{"formula": "K₂SeO₄", "sg": "Pnma", "xc": "DFT-HSE06", "calculated minimum direct energy gap [eV]": 5.99, "calculated E_g (with SOC) [eV]": 5.99}